Calculated properties

formula & space group & system & theory & remark & result \\
\hline
ordered MoReS$_{2.5}$Te$_{1.5}$ & No. 156 & - & r²SCAN+D3(BJ) & - & volume per atom 20 Å³/atom \\
AlGaS$_3$ & No. 25 & - & PET-OMAD-S (machine-learned potential) & without LO-TO splitting & highest phonon wavenumber at q = 0 (without LO–TO splitting) 514 1/cm \\
Hf4SeS3Te4 & Cm & - & rev-vdW-DF2 & - & volume per atom 27 Å³/atom \\
CSe$_2$ & No. 60 & - & HSE06+D3 & - & volume per atom 34 Å³/atom \\
Cd$_6$S$_2$Se$_3$Te & No. 8 & under biaxial strain of -0.8% in the (001) plane & HSE06 & - & calculated VBM–CBM gap 1.2 eV \\
BeZn$_3$Se$_2$Te$_2$ & No. 25 & - & SevenNet-l3i5 (machine-learned potential) & - & Voigt–Reuss–Hill shear modulus 21.49 GPa; E$_{Hill}$ 56.37 GPa; Poisson's ratio from the Hill-averaged bulk and shear moduli 0.311; longitudinal sound velocity v$_l$ (polycrystalline) 3.899 km/s; shear sound speed (polycrystalline) 2.042 km/s; Debye temperature from elastic constants 232.9 K \\
Y$_2$ZrCu$_6$ & No. 191 & - & PET-OMat-S (machine-learned potential) & - & ΔH$_f$ -0.2 eV atom⁻¹ \\
ZrGaAl$_2$ & No. 123 & - & LDA & - & compression modulus 112 GPa \\
YPd$_5$Se & No. 123 & - & LDA & - & DOS near E$_F$ (about ±0.2 eV) 0.480 states/eV per atom \\
Cd$_3$BeS$_2$Te$_2$ & No. 6 & under biaxial strain of -1.5% in the (001) plane & LC-ωPBE & - & calculated direct band gap 6.086 eV \\
Ag$_2$SnSbSe$_4$ & No. 10 & - & AM05 & doubtful: it includes the strain energy of another functional's geometry & ΔH$_f$ -0.2 eV atom⁻¹ \\
C$_3$Si$_2$ & No. 74 & - & AM05 & - & ΔH$_f$ 0.5 eV atom⁻¹ \\